[r²SCAN+rVV10 with HSE06 band edges] TiO2(110) (P4_2/mnm) on a BaO(100) (Fm-3m) substrate, fit 2: VBM of TiO2 relative to BaO = -2.34 eV, CBM of TiO2 relative to BaO = -2.19 eV
[r²SCAN+rVV10 with HSE06 band edges] K2MgH4(001) (I4/mmm) on an InP(110) (F-43m) substrate: VBM of K2MgH4 relative to InP = -1.60 eV, CBM of K2MgH4 relative to InP = 1.62 eV
[r²SCAN+rVV10 with HSE06 band edges] Li2O(111) (Fm-3m) on a LaGaO3(110) (Pnma) substrate: VBM of Li2O relative to LaGaO3 = 1.67 eV, CBM of Li2O relative to LaGaO3 = 2.84 eV
[r²SCAN+rVV10 with HSE06 band edges] CaHBr(001) (P4/nmm) on a CuInS2(101) (I-42d) substrate, fit 2: VBM of CaHBr relative to CuInS2 = -1.60 eV, CBM of CaHBr relative to CuInS2 = 2.37 eV
[r²SCAN+rVV10 with HSE06 band edges] Cu2ZnSiS4(010) (Pmn2_1) on a GeSb2Te4(0001) (R-3m) substrate: VBM of Cu2ZnSiS4 relative to GeSb2Te4 = -1.12 eV, CBM of Cu2ZnSiS4 relative to GeSb2Te4 = 1.35 eV
[r²SCAN+rVV10 with HSE06 band edges] Si(100) (Fd-3m) on a BiOBr(001) (P4/nmm) substrate: VBM of Si relative to BiOBr = 2.76 eV, CBM of Si relative to BiOBr = 1.08 eV
[r²SCAN+rVV10 with HSE06 band edges] Pbam Bi2Al4O9(100) on P-1 Nb2Se9(001): VBM of Bi2Al4O9 relative to Nb2Se9 = -1.06 eV, CBM of Bi2Al4O9 relative to Nb2Se9 = 1.31 eV
[r²SCAN+rVV10 with HSE06 band edges] Cu2ZnSiTe4(001) (I-42m) on a CuGaO2(01-12) (R-3m) substrate: VBM of Cu2ZnSiTe4 relative to CuGaO2 = 1.41 eV, CBM of Cu2ZnSiTe4 relative to CuGaO2 = -0.156 eV
[r²SCAN+rVV10 with HSE06 band edges] LaCuO2(01-12) (R-3m) on a GaAs(110) (F-43m) substrate, fit 2: VBM of LaCuO2 relative to GaAs = -1.21 eV, CBM of LaCuO2 relative to GaAs = 1.30 eV
[r²SCAN+rVV10 with HSE06 band edges] Ca2GeO4(101) (Pnma) on an InSe(0001) (P-6m2) substrate: VBM of Ca2GeO4 relative to InSe = -0.309 eV, CBM of Ca2GeO4 relative to InSe = 4.04 eV
[r²SCAN+rVV10 with HSE06 band edges] SnF4(001) (I4/mmm) on an AgInTe2(001) (I-42d) substrate: VBM of SnF4 relative to AgInTe2 = -5.47 eV, CBM of SnF4 relative to AgInTe2 = -0.720 eV
[r²SCAN+rVV10 with HSE06 band edges] ZnTe(100) (F-43m) on a Cu2ZnSiTe4(001) (I-42m) substrate: VBM of ZnTe relative to Cu2ZnSiTe4 = 0.244 eV, CBM of ZnTe relative to Cu2ZnSiTe4 = 1.40 eV
[r²SCAN+rVV10 with HSE06 band edges] MgTe(11-20) (P6_3mc) on a Sr3P2O8(01-12) (R-3m) substrate: VBM of MgTe relative to Sr3P2O8 = 2.41 eV, CBM of MgTe relative to Sr3P2O8 = -2.01 eV
[r²SCAN+rVV10 with HSE06 band edges] Rb2TeCl6(110) (Fm-3m) on a CuGaS2(110) (I-42d) substrate: VBM of Rb2TeCl6 relative to CuGaS2 = -1.98 eV, CBM of Rb2TeCl6 relative to CuGaS2 = -1.08 eV
[r²SCAN+rVV10 with HSE06 band edges] ZrO2(100) (P4_2/nmc) on a SiO2(100) (P4_12_12) substrate, fit 2: VBM of ZrO2 relative to SiO2 = -0.167 eV, CBM of ZrO2 relative to SiO2 = -2.03 eV
[r²SCAN+rVV10 with HSE06 band edges] RbPrSe2(10-14) (R-3m) on a Si(110) (Fd-3m) substrate (remark: 4f levels left out): VBM of RbPrSe2 relative to Si = -1.01 eV, CBM of RbPrSe2 relative to Si = 0.390 eV
[r²SCAN+rVV10 with HSE06 band edges] MgAl2O4(110) (Fd-3m) on an InSb(110) (F-43m) substrate: VBM of MgAl2O4 relative to InSb = -3.45 eV, CBM of MgAl2O4 relative to InSb = 3.73 eV
[r²SCAN+rVV10 with HSE06 band edges] RbLuS2(0001) (R-3m) on a GaS(0001) (P6_3/mmc) substrate: VBM of RbLuS2 relative to GaS = 1.84 eV, CBM of RbLuS2 relative to GaS = 2.79 eV
[r²SCAN+rVV10 with HSE06 band edges] F-43m GaSb(110) on P42/nmc ZrO2(100), fit 3: VBM of GaSb relative to ZrO2 = 3.91 eV, CBM of GaSb relative to ZrO2 = -1.17 eV
[r²SCAN+rVV10 with HSE06 band edges] I4/mcm BaTe2(112) on P42/mmc PtS(101): VBM of BaTe2 relative to PtS = 0.224 eV, CBM of BaTe2 relative to PtS = -0.263 eV
[r²SCAN+rVV10 with HSE06 band edges] Pnma Sb2Se3(100) on P21/m Bi2In4S9(001): VBM of Sb2Se3 relative to Bi2In4S9 = 0.768 eV, CBM of Sb2Se3 relative to Bi2In4S9 = -0.196 eV
[r²SCAN+rVV10 with HSE06 band edges] Fm-3m GeTe(111) on P21/c CaTiSiO5(100): VBM of GeTe relative to CaTiSiO5 = 4.17 eV, CBM of GeTe relative to CaTiSiO5 = -0.282 eV
[r²SCAN+rVV10 with HSE06 band edges] Bi2MoO6(100) (Pca2_1) on a WSe2(0001) (P6_3/mmc) substrate: VBM of Bi2MoO6 relative to WSe2 = -2.06 eV, CBM of Bi2MoO6 relative to WSe2 = -0.428 eV
[r²SCAN+rVV10 with HSE06 band edges] RbH(110) (Fm-3m) on a Sb2Te3(0001) (R-3m) substrate: VBM of RbH relative to Sb2Te3 = -0.280 eV, CBM of RbH relative to Sb2Te3 = 3.41 eV
[r²SCAN+rVV10 with HSE06 band edges] ZnS(110) (F-43m) on a GaN(110) (F-43m) substrate: VBM of ZnS relative to GaN = 0.343 eV, CBM of ZnS relative to GaN = 0.743 eV
[r²SCAN+rVV10 with HSE06 band edges] TaBO4(110) (I4_1/amd) on a Ba2ZrO4(001) (I4/mmm) substrate: VBM of TaBO4 relative to Ba2ZrO4 = -3.83 eV, CBM of TaBO4 relative to Ba2ZrO4 = -3.15 eV
[r²SCAN+rVV10 with HSE06 band edges] CsAuCl3(100) (I4/mmm) on a Te(10-10) (P3_121) substrate: VBM of CsAuCl3 relative to Te = -0.898 eV, CBM of CsAuCl3 relative to Te = -0.470 eV
[r²SCAN+rVV10 with HSE06 band edges] BaSe(100) (Fm-3m) on a HfO2(001) (Pbca) substrate: VBM of BaSe relative to HfO2 = 2.57 eV, CBM of BaSe relative to HfO2 = -0.767 eV
[r²SCAN+rVV10 with HSE06 band edges] GaAs(110) (F-43m) on a Mg2Si(111) (Fm-3m) substrate: VBM of GaAs relative to Mg2Si = -0.375 eV, CBM of GaAs relative to Mg2Si = 0.394 eV
[r²SCAN+rVV10 with HSE06 band edges] AlGaN2(100) (Pmc2_1) [wurtzite (11-20)] on a Cu3VS4(100) (P-43m) substrate: VBM of AlGaN2 relative to Cu3VS4 = -0.143 eV, CBM of AlGaN2 relative to Cu3VS4 = 2.24 eV
[r²SCAN+rVV10 with HSE06 band edges] ZnSiO3(100) (C2/c) on a MgO2H2(0001) (P-3m1) substrate: VBM of ZnSiO3 relative to MgO2H2 = 1.12 eV, CBM of ZnSiO3 relative to MgO2H2 = 0.125 eV
[r²SCAN+rVV10 with HSE06 band edges] P63/mmc MoS2(0001) on Fm-3m CaTe(100): VBM of MoS2 relative to CaTe = -0.826 eV, CBM of MoS2 relative to CaTe = -1.40 eV